Task: estimate the a mean-field microkinetic model on RPBE//rev-vdW-DF2 (worse than guessing on published processes) result for thermal ALD of NiSi on Ni/Si-terminated NiSi(111) from Ni(tmeda)Cl2, then Si3H8 (doses: 10 Pa for 2 s then 100 Pa for 10 s, with 5 s purges, tmeda: tetramethylethylenediamine) (remark: this model missed its lab check; growth from the precursor alone may be false; the model has no sink for the precursor's carbon, so any that stays limits growth; some by-products' volatility is assumed; the precursor may be bound too weakly, as this method favours another spin; self-limited growth; the amount may depend on the film's assumed reach).
Answer: net growth per cycle of nickel at a deposition temperature of 300 °C 2.1 atoms/nm², net growth per cycle of silicon at a deposition temperature of 300 °C 1.9 atoms/nm², net growth per cycle of nickel at a deposition temperature of 400 °C 5.4 atoms/nm² and net growth per cycle of silicon at a deposition temperature of 400 °C 5.6 atoms/nm²

Task: estimate the a mean-field microkinetic model on r²SCAN+rVV10//rev-vdW-DF2 (worse than guessing on published processes) result for the NiCp2/purge/SiH₄/purge sequence for thermal NiSi₂ ALD on NiSi₂(111) with Si termination (doses: 10 Pa for 2 s then 100 Pa for 10 s, with 5 s purges) (remark: this model missed its lab check; growth from the precursor alone may be false; the model has no sink for the precursor's carbon, so any that stays limits growth; self-limited growth).
Answer: net growth per cycle of nickel at a deposition temperature of 400 °C 3.0 atoms/nm² and net growth per cycle of silicon at a deposition temperature of 400 °C 6.0 atoms/nm²

Q: What does a mean-field microkinetic model on optB88-vdW//rev-vdW-DF2 (worse than guessing on published processes) give for thermal ALD of Ni2Si on Ni-terminated δ-Ni2Si(100) (axes b < a < c) from Ni(iPr-dad)2, then SiH2I2 (doses: 10 Pa for 2 s then 100 Pa for 10 s, with 5 s purges, iPr-dad: 1,4-diisopropyl-1,4-diazabutadiene) (remark: this model missed its lab check; growth from the precursor alone may be false; the model has no sink for the precursor's carbon, so any that stays limits growth; some by-products' volatility is assumed; saturation is unsure, as dense layers rebuild the surface; no growth of Ni2Si, with solid SiC favoured; that may be false, as this functional puts deposition too far uphill)?
A: The net growth per cycle of nickel at a deposition temperature of 100 °C is 0.00 atoms/nm² and the net growth per cycle of silicon at a deposition temperature of 100 °C is 0.00 atoms/nm².